At the PBEsol level, a neutral copper interstitial defect in RaB2PbO6 in R-3, no. 148 (supercell size: 30 atoms, reference: pure elements) shows a formation energy of 1.46 eV.